Simulation summary

Q: What does binary-encounter-Bethe (BEB) theory on Hartree-Fock orbitals with an ωB97M-V threshold give for gaseous Ru(C6H6) (name: (benzene)ruthenium) (remark: not checked against measurements)?
A: The electron-impact ionization rate coefficient (Maxwellian electrons, kT = 2 eV) is 2.5e-15 m³/s.

Q: What does r2SCAN+rVV10 give for a surface O atom (bonded to Si, and to V of the adsorbate; 0.4 Å below the adsorbate-free surface's top heavy atom) beside the adsorbed product of the step O-H* + VCl4 → O-VCl3* + HCl on SiO₂(101) (α-cristobalite, single SiOH: 4.9 nm⁻²) (θ = 0.61 nm⁻²) (remark: the product may have lower forms)?
A: The bond length O-Si is 1.64 Å and the bond length O-V (to the adsorbate) is 1.73 Å.

Q: What does r2SCAN ΔSCF on r2SCAN+rVV10 geometries give for a surface Ti atom (bonded to 2 N, and to 3 O of the adsorbate; 1.4 Å above the adsorbate-free surface's top heavy atom) beside reacted O3 (split into HO2 (with H from the slab, on Ti) and O (on Ti)) on TiN(111) with a full NH adlayer extending the nitrogen sublattice (θ = 1.08 nm⁻²) (remark: its lab check passed, but had no case like this; an idealized termination; its calibration, in a metal, may not carry over; other products may be lower)?
A: The core-level Ti 2p3/2 binding energy (from the Fermi level, calibrated to one measured line) is 455.34 eV.

Task: estimate the LC-ωPBE-D3(BJ)/SMD//B3LYP-D4 result for the aqueous cleavage of the Si-P bond of SiH2(OH)-PH2 (a cluster model of phosphorus-doped silicon) by water (helped by H3PO4) (3 further explicit waters, etchant at 1 mol/L, associative path) (remark: this method missed its lab check; in ωB97M-V/SMD it lies below a neighboring minimum, so is no barrier from that side).
Answer: Gibbs energy of the third transition state relative to the separated reactants (Si-P breaks and 4 H transfers, 25 °C) 30.9 kJ/mol

Q: What does r2SCAN on HSE06 geometries give for the C_O–Nb_Hf center in baddeleyite-type hafnia (charge +2, spin 1/2, on the O site with 3 Hf at a mean 2.08 Å, about C1 symmetry, nucleus: O with 1 Nb at 1.99 Å and 2 Hf at 2.12 to 2.20 Å, 2.59 Å from the atom with the most spin) (remark: in a test radical the isotropic part was over 25% off the all-electron value)?
A: The isotropic ¹⁷O hyperfine coupling a is -16.8 MHz and the axial ¹⁷O hyperfine coupling b (A∥ = a + 2b) is -10.4 MHz.

Q: What does rev-vdW-DF2 give for the Ti(C₆H₆)* → Ti* + C₆H₆* step on silicon/titanium-terminated Ti₅Si₃(0001) (remark: this method missed its lab check; the program warned about an electronic state)?
A: The activation barrier from the adsorbed reactant is 0.92 eV.

Task: estimate the LAK on r2SCAN geometries result for an O atom (bonded to 2 In and 1 Zn; 3.48 Å from the defect) at interstitial H (charge +1; as a hydroxyl; nearest metals Zn at 2.4 Å, In at 2.7 Å, In at 2.7 Å, In at 2.8 Å and Zn at 2.9 Å) in amorphous In-Ga-Zn oxide (In:Ga:Zn = 2:1:2) (remark: such values missed their lab check; a learned potential made the glass).
Answer: quadrupole coupling C_Q of ¹⁷O 4.23 MHz

Q: What does HSE06 ΔSCF on r2SCAN+rVV10 geometries give for an O atom (bonded to N of the surface; accepting an H bond from O) of reacted O3 (split into O2 (on Si) and H2NO (with NH2 from the slab, with no bond to the surface)) on amorphous Si₂N₂O (NH₂: 1.7 nm⁻², OH: 3.4 nm⁻², NH: 3.4 nm⁻²) (θ = 0.85 nm⁻²) (remark: its lab check passed, but had no case like this; one small patch, and a learned potential made the glass; the surface is metastable, as it has a lower form; other products may be lower; less sure, as electrons probably drifted into a level that the hole pulls down)?
A: The core-level O 1s binding energy (from the vacuum level of the adsorbate-free surface, calibrated to one measured line) is 538.64 eV and the core-level O 1s binding-energy shift (relative to the substrate's own line) is 2.32 eV.

Task: estimate the DFT (r2SCAN) result for an O atom (bonded to 4 In; 3.62 Å from the defect) at interstitial H (charge -1; as a hydroxyl; nearest metals In at 2.6 Å, In at 2.8 Å, In at 2.8 Å, In at 2.8 Å and In at 2.8 Å) in amorphous In-Zn-O with In:Zn = 5:1 (remark: not checked against measurements; a learned potential made the glass; it may ionize in a larger cell; metals trap two of the electrons, and in HSE06 such forms are almost never as stable as charge +1; includes a lasting rearrangement of the glass; without the cell's charged background, about 0.2 eV higher per unit of positive charge; with the core hole its sign may differ).
Answer: initial-state O 1s binding-energy shift (relative to its element's mean in the defect-free film) -0.32 eV and initial-state O 1s binding-energy shift (relative to the same atom without the defect) -0.34 eV

Task: estimate the DFT (r2SCAN) result for the Zr_Al defect in ScAl [Pm3̄m] (remark: not checked against measurements).
Answer: solution energy (against bulk Zr and bulk Al) 0.67 eV

Q: What does LAK on r2SCAN geometries give for an O atom (bonded to 3 Ga; 3.93 Å from the defect) at interstitial H (charge +1; as a hydroxyl; nearest metals Ga at 2.3 Å, Ga at 2.3 Å, Ga at 2.5 Å, Ga at 3.3 Å and Ga at 3.3 Å) in amorphous Ga-Zn oxide (Ga:Zn = 5:1) (remark: such values missed their lab check; a learned potential made the glass)?
A: The quadrupole coupling C_Q of ¹⁷O is 5.14 MHz.

Q: What does optB86b-vdW on r2SCAN geometries give for vacancy-mediated scandium diffusion in molybdenum mononitride (MoN) [Pnma] (on the Mo site, paired with a V_Mo, axes b < c < a) (remark: the same calculation in r2SCAN missed its lab check; the perfect host can distort, which makes this less sure; a structure wasn't relaxed in its final electronic state)?
A: The activation energy of diffusion at a fixed vacancy concentration is 2.73 eV.

Q: What does DFT (r2SCAN) give for a Zn atom (bonded to 4 O; 3.03 Å from the defect) at interstitial H (charge -1; as H on metal; nearest metals Zn at 1.6 Å, Zn at 1.7 Å, Ga at 2.7 Å, Zn at 3.0 Å and Ga at 3.5 Å) in amorphous Ga-Zn-O with Ga:Zn = 1:2 (remark: such values missed their lab check; a learned potential made the glass; usually not the lowest form at this charge; includes a lasting rearrangement of the glass)?
A: The quadrupole coupling C_Q of ⁶⁷Zn is -22.1 MHz and the field-gradient asymmetry η is 0.41.

Task: estimate the DFT (r2SCAN) result for substitution of Si by Mo at the coincidence interface formed by the Si-terminated (111) surface of CoSi₂ and the N-terminated (0001) surface of WC-type TaN (one impurity atom per 0.86 nm², near-coincidence match of 7:12 surface cells, in-plane rotation 10.9°, misfit accommodated by straining TaN -2.2% and -2.2%) (remark: this method missed its lab check; an idealized interface, with no sites tried inside the TaN; a lower structure may exist; the clean interface may be only metastable; the conductor would break within itself first; the fracture surfaces are metastable).
Answer: Rice-Wang change in the work of separation per solute atom (negative if embrittling) (solute on the TaN fracture surface) 0.02 eV and change in the work of separation per area (solute on the TaN fracture surface) 0.00 J/m²

Q: What does DFT (r2SCAN) give for an excess La atom in non-crystalline TiB₂ (largest interstitial voids as initial sites, relaxed, arithmetic mean over sites) (remark: not checked against measurements; a learned potential made the glass; the glass settled further at some sites)?
A: The solution energy (against bulk La) is 0.63 eV.

Q: What does r2SCAN+rVV10 with HSE06 band edges give for the Er_Al defect in GaAlSb₂ [P4̄m2] (ordered compound, μ_i set to the pure elements) (remark: the guest's 4f shell is frozen; not checked against measurements)?
A: The formation energy with Fermi level in mid gap is -0.01 eV and the most stable charge with Fermi level in mid gap is 0.00 e.

Task: estimate the PBE0-D3(BJ)//ωB97X-D3(BJ) result for gaseous Y(NH2)(NEtMe)2 (name: amidobis(ethylmethylamido)yttrium) (remark: not checked against measurements).
Answer: vertical ionization energy 6.93 eV, adiabatic ionization energy (the cation is rearranged) 6.57 eV, adiabatic electron affinity 0.40 eV and anion vertical detachment energy 0.67 eV

Q: What does r2SCAN (VASP) give for S occupying the C lattice site at a (4,4)-type quadruple Shockley fault lying in the (0001) plane of silicon carbide (SiC) [P6₃mc] (4H, Zhdanov symbol read toward the Si-face, q = 0, referenced to its hexagonal site in bulk) (remark: not checked against measurements; the charge may not stay on the guest; a lower structure may be missing)?
A: The site energy (0.9 Å from the fault's middle towards the cation face, in hexagonal stacking) is -0.367 eV, the site energy (1.6 Å from the fault's middle towards the anion face, in cubic stacking) is -0.347 eV, the site energy (3.5 Å from the fault's middle towards the cation face, in cubic stacking) is -0.605 eV, the site energy (4.1 Å from the fault's middle towards the anion face, in cubic stacking) is -0.605 eV and the site energy (13.5 Å from the fault's middle towards the cation face, in cubic stacking) is 0.097 eV.

Task: estimate the hybrid DFT (HSE06) result for Ga on Zr's site next to Ti on Zr's site in monoclinic ZrO2 [P21/c] (charge 0, spin 1/2, about C1 symmetry, nucleus: O with 1 Ti at 2.08 Å and 3 Zr at 2.19 to 2.38 Å, 2.47 Å from the atom with the most spin) (remark: a lower, rearranged state exists; the sign means little, as η is near 1).
Answer: quadrupole coupling eQVzz/h of ¹⁷O -1.81 MHz and field-gradient asymmetry η 0.93

Q: What does HSE06-D3//r2SCAN+rVV10 give for atomic N adsorbed on Si(111), with one F on each top Si atom (coverage 0.87 per nm²) (remark: not checked against measurements; an idealized termination)?
A: The adsorption energy (negative if bound) is -4.27 eV and the adsorption energy (against half a free N2 molecule) is 0.64 eV.

Q: What does hybrid DFT (HSE06) give for a regular C-C bond plus F near the SiO₂-on-4H-SiC interface, polar faces, model 4 (at a depth of 1.1 Å in 4H-SiC, measured from interface 1 between its Si face (0001) and SiO₂) (remark: one site in one model; the passivant doesn't stay bonded at the defect; the defect moves or rebonds away from this site)?
A: The length of the F atom's shortest bond, to H (charge state 0) is 0.934 Å and the intrinsic atomic orbital (IAO) charge of the F atom (charge state 0) is -0.50 e.

Q: What does DFT (r2SCAN) give for In2O3 (Ia-3) with Ce on 6.25% of the In sites (1.9×10²¹ cm⁻³) (periodic array of neutral dopants, site beside 6 O, at the undoped r2SCAN lattice, site symmetry 2, no spin-orbit coupling) (remark: the same calculation in HSE06 missed its lab check; another form is close in energy, and other methods may prefer it; the band is ill-defined, so it's taken as rigid; dopant states pin the Fermi level, so the carrier count is an estimate)?
A: The Fermi level above the valence band edge is 2.943 eV and the rise of the absorption edge is 1.306 eV.

Q: What does LAK on r2SCAN geometries give for an In atom (bonded to 5 O; 3.07 Å from the defect) at an O vacancy holding one H (charge -1; as H on metal; the missing O was bonded to 1 In, 1 Ga and 1 Zn; nearest metals Ga at 1.5 Å, In at 1.8 Å, Zn at 2.1 Å, In at 3.6 Å and In at 3.6 Å) in a-InGaZnO (In:Ga:Zn = 2:1:1) (remark: such values missed their lab check, which had only other elements; a learned potential made the glass; it may ionize in a larger cell; metals trap two of the electrons, and in HSE06 such forms are almost never as stable as charge +1; the sign means little, as η is near 1)?
A: The quadrupole coupling C_Q of ¹¹⁵In is -142 MHz.

Task: estimate the DFT (r2SCAN) result for the In_Ga–Gaᵢ center in wurtzite gallium nitride [P6₃mc] (in the q = +3 charge state) (remark: such values missed their lab check, which had only other elements).
Answer: initial-state Ga 2p binding-energy shift from the perfect crystal (one atom 2.0 Å from the defect's centre) 1.90 eV, initial-state Ga 2p binding-energy shift from the perfect crystal (one atom 2.1 Å from the defect's centre, the lower in value of 2 sorts there) 1.61 eV, initial-state Ga 2p binding-energy shift from the perfect crystal (one atom 2.1 Å from the defect's centre, the higher in value of 2 sorts there) 2.99 eV, initial-state Ga 2p binding-energy shift from the perfect crystal (one atom 3.9 Å from the defect's centre, the lower in value of 2 sorts there) 1.67 eV and initial-state Ga 2p binding-energy shift from the perfect crystal (mean over 2 atoms 3.9 Å from the defect's centre, the higher in value of 2 sorts there) 2.00 eV